First-principles data

GeO4Ti [Cm], neutral O-site vacancy (site 5 of 8), 36-atom host supercell
functional: HSE06
average outward relaxation of the first-neighbor shell around the defect: -0.018 Å
largest displacement of a host atom: 0.560 Å

AsGa2InSb2 [Pm], neutral As-site vacancy (next to 4 Ga), relative to the pure elements, supercell of 24 atoms
functional: r2SCAN
defect formation enthalpy ΔH_f: 2.97 eV